Computed values

crystal; space group; case; method; electron work function [eV]; measured
4H-copper (101̄0); P6₃/mmc; film 8.9 angstroms in thickness; rSCAN; 4.75; Cu (Fm-3m): work function 4.4 eV (solid, thermionic emission)